Computed values

We ran r2SCAN meta-GGA on Zr2CuAsP in P3m1 (at 2.5 GPa) and found that its density of states within about 0.2 eV of the Fermi level is 0.455 states/eV per atom.
We ran DFT-LDA on Pd$_5$Co$_3$ in P4/mmm, #123 (-1.5% isotropic strain within the (001) plane) and found that its density of states within about 0.2 eV of the Fermi level is 0.989 states/eV per atom, its spin polarisation near the Fermi level is -64.37 %, its largest spin moment on one atom is 1.909 μB, its magnetocrystalline anisotropy (positive for an easy axis) is -0.040 meV/atom, its magnetocrystalline anisotropy per volume (positive for an easy axis) is -0.504 MJ/m³ and its orbital moment of the most magnetic element is 0.091 μB.
We ran DFT-LDA on CdIr$_2$Sc in Fm$\bar{3}$m, #225 and found that its density of states within about 0.2 eV of the Fermi level is 0.534 states/eV per atom and its mean Fermi velocity is 5.881 10⁵ m/s.
We ran DFT (PBEsol) on Au$_3$Ge in Pmmn, #59 and found that its density of states within about 0.2 eV of the Fermi level is 0.266 states/eV per atom.
When TiWAl6 in C2/m is calculated with vdW-DF-C09, the density of states within about 0.2 eV of the Fermi level is 0.231 states/eV per atom.
We ran HSE06 hybrid DFT on PtCaSb$_2$ in P4/nmm, #129 (in the unit cell of CaNiSb$_2$) and found that its density of states within about 0.2 eV of the Fermi level is 0.319 states/eV per atom.
We ran r2SCAN meta-GGA on Ag$_2$Au$_5$Mg in I4/mmm, #139 (-1.5% isotropic strain within the (100) plane) and found that its density of states within about 0.2 eV of the Fermi level is 0.275 states/eV per atom, its energy relative to the unstrained cell is 2.294 meV/atom and its mean in-plane stress, positive in tension is -1.509 GPa.
We ran DFT (PBEsol) on NiCu$_3$Se$_2$S$_2$ in Cmm2, #35 and found that its density of states within about 0.2 eV of the Fermi level is 0.711 states/eV per atom.
We ran r2SCAN meta-GGA on Ga4BAs4Sb in R3m and found that its density of states within about 0.2 eV of the Fermi level is 0.043 states/eV per atom.
We ran DFT (PBEsol) on Al$_3$PtFe$_2$ in P4/mmm, #123 (uniaxially strained by +2% along [100], zero transverse strain) and found that its density of states within about 0.2 eV of the Fermi level is 0.727 states/eV per atom, its spin polarisation near the Fermi level is -46.24 %, its largest spin moment on one atom is 0.311 μB, its energy relative to the unstrained cell is 3.666 meV/atom and its uniaxial stress, positive in tension is 4.653 GPa.
We ran MS-B86bl on MoPt3 in I4/mmm and found that its density of states within about 0.2 eV of the Fermi level is 0.752 states/eV per atom and its mean Fermi velocity is 4.361 10⁵ m/s.
We ran revTPSS on Hf$_4$BC$_3$ in Pm$\bar{3}$m, #221 and found that its density of states within about 0.2 eV of the Fermi level is 0.255 states/eV per atom.
We ran HSE06 hybrid DFT on Ga$_2$Sc in P6/mmm, #191 and found that its density of states within about 0.2 eV of the Fermi level is 0.289 states/eV per atom and its mean Fermi velocity is 7.881 10⁵ m/s.
We ran DFT (PBEsol) on PdMoNb$_6$ in Cmmm, #65 (under 12 GPa) and found that its density of states within about 0.2 eV of the Fermi level is 0.763 states/eV per atom.
We ran MS-B86bl on P$_4$Te$_3$ in R$\bar{3}$m, #166 and found that its density of states within about 0.2 eV of the Fermi level is 0.171 states/eV per atom.
When CoIrTi$_6$ in I4/mmm, #139 (shear strain of +4.5% between the [110] and [001] directions) is calculated with DFT (PBEsol), the density of states within about 0.2 eV of the Fermi level is 1.218 states/eV per atom, the spin polarisation near the Fermi level is -1.08 %, the largest spin moment on one atom is 0.667 μB, the energy relative to the unstrained cell is 8.649 meV/atom and the shear stress is 4.071 GPa.
We ran DFT (PBEsol) on CrNbN in P4/nmm, #129 (uniaxially strained by +1% along [110], zero transverse strain) and found that its density of states within about 0.2 eV of the Fermi level is 0.391 states/eV per atom, its energy relative to the unstrained cell is 2.247 meV/atom and its uniaxial stress, positive in tension is 6.792 GPa.
When ScPt2Cd in P4/mmm is calculated with r2SCAN meta-GGA, the density of states within about 0.2 eV of the Fermi level is 0.267 states/eV per atom and the mean Fermi velocity is 8.141 10⁵ m/s.
When Cu$_4$KS$_3$ in P4/mmm, #123 (-1% isotropic strain within the (001) plane) is calculated with DFT-LDA, the density of states within about 0.2 eV of the Fermi level is 0.460 states/eV per atom.
We ran HSE06+D3(BJ) on PtTaS$_2$Se$_2$ in Pm, #6 and found that its density of states within about 0.2 eV of the Fermi level is 0.379 states/eV per atom.
When HfPdMnGa in F-43m is calculated with DFT (PBEsol), the density of states within about 0.2 eV of the Fermi level is 0.393 states/eV per atom, the mean Fermi velocity is 1.878 10⁵ m/s, the shear modulus (Hill average) is 68.64 GPa, the Young's modulus (Hill average) is 182.8 GPa, the elastic constant C11 is 255.4 GPa and the elastic constant C12 is 143.3 GPa.
We ran rMS-RPBEl on Cu$_2$CaSrAs$_2$ in P$\bar{3}$m1, #164 (uniaxially strained by +1.5% along [0001], zero transverse strain) and found that its density of states within about 0.2 eV of the Fermi level is 0.112 states/eV per atom.
We ran vdW-DF3-opt1 on NiCoZr$_2$ in Amm2, #38 ([001] axis strained uniaxially by -2%) and found that its density of states within about 0.2 eV of the Fermi level is 0.851 states/eV per atom and its mean Fermi velocity is 3.074 10⁵ m/s.
We ran AM05 on Zr$_2$SiC in P6$_3$/mmc, #194 (-0.5% isotropic strain within the (0001) plane) and found that its density of states within about 0.2 eV of the Fermi level is 0.348 states/eV per atom.
We ran rSCAN on GeO2 in Fm-3m and found that its density of states within about 0.2 eV of the Fermi level is 0.017 states/eV per atom.
We ran DFT (PBEsol) on SnNiAu in P$\bar{6}$2m, #189 (biaxially strained by +1.6% in the (11$\bar{2}$0) plane, cell otherwise fixed) and found that its density of states within about 0.2 eV of the Fermi level is 0.566 states/eV per atom, its energy relative to the unstrained cell is 6.544 meV/atom and its mean in-plane stress, positive in tension is 3.753 GPa.
We ran HSE06 hybrid DFT on Mo$_4$Co$_2$Ta$_3$ in P$\bar{3}$m1, #164 and found that its density of states within about 0.2 eV of the Fermi level is 0.639 states/eV per atom, its spin polarisation near the Fermi level is 22.26 % and its largest spin moment on one atom is 2.151 μB.
When PbS$_2$ in P4/nmm, #129 is calculated with r2SCAN meta-GGA, the density of states within about 0.2 eV of the Fermi level is 0.638 states/eV per atom.
We ran r2SCAN meta-GGA on Zr$_4$N$_3$ in R3m, #160 (+0.8% isotropic strain within the (0001) plane) (remark: doubtful: the average over energy may be far from the value at the Fermi level itself, and can even change the other way) and found that its density of states within about 0.2 eV of the Fermi level is 0.661 states/eV per atom.
When Cu3Pb in Pmmn is calculated with DFT-LDA, the density of states within about 0.2 eV of the Fermi level is 0.299 states/eV per atom.
We ran HSE06 hybrid DFT on Pt$_3$Cu$_3$Rh$_2$ in C222, #21 (in the unit cell of Rh$_2$Ir$_3$Pt$_3$) and found that its density of states within about 0.2 eV of the Fermi level is 0.703 states/eV per atom.
We ran HISS on MnRh2Ni6 in C2/m and found that its density of states within about 0.2 eV of the Fermi level is 0.311 states/eV per atom, its spin polarisation near the Fermi level is -37.76 % and its largest spin moment on one atom is 4.043 μB.